formula	space group	case	method	remark	result
bare C54-TiSi2(001)	-	HfCl4 adsorbed on a full inhibitor layer of acetic acid (bound by AcOH → C2H3O2* + H*; 3.2 per nm²), 1.57 nm² cell, gas at 10 Pa	transition-state theory on rev-vdW-DF2//r2SCAN+rVV10	not checked against measurements; the slab has a lower form; with estimated vibrations	log₁₀ of the equilibrium fractional surface coverage of the undissociated molecule at 250 °C, reactions excluded -0.5
PtAl	P213	interstitial Pt	PBEsol + dilute-defect thermodynamics	not checked against measurements	low-temperature effective formation energy at exact stoichiometry 4.30 eV
adsorbate-free W(110) surface	-	ordered monolayer of the alcohol C12H26O (R-OH → RO* + ½ H2, R = dodecyl), 3.54 molecules per nm², 1 per cell	rev-vdW-DF2	not checked against measurements	per-molecule reaction energy ΔE_r (from the uncoated surface and gaseous reactant, ΔE_r < 0 favorable) -2.54 eV; area-normalized reaction energy with respect to the uncoated substrate and the vapor (negative values favorable) -9.0 eV/nm²; φ (uncoated substrate) 5.07 eV
amorphous InGaZnO₄ quenched at 3 K/ps	-	O atom (of those within 4 Å) whose 1s level changes most at interstitial H (charge -1)	HSE06 ΔSCF on r2SCAN geometries	not checked against measurements; a learned potential made the glass; without the cell's charged background, about 0.2 eV higher per unit of positive charge; most sites include a lasting rearrangement of the glass; most sites probably have a lower form	O 1s BE shift vs. the defect-free film's O mean (average of 28 sites) -0.32 eV; O 1s BE shift vs. the defect-free film's O mean (lowest of 28 sites) -1.16 eV; O 1s BE shift vs. the defect-free film's O mean (highest of 28 sites) 0.77 eV; O 1s core-level binding energy shift relative to the O average in the defect-free film, averaged over the 3 sites bonded to 2 Ga and 1 Zn -0.15 eV; avg. ΔBE(O 1s) (5 sites bonded to 2 In + 1 Ga + 1 Zn, vs. mean O BE of the defect-free film) -0.11 eV; O 1s core-level binding energy shift relative to the O average in the defect-free film, averaged over the 4 sites bonded to 1 In and 2 Ga -0.23 eV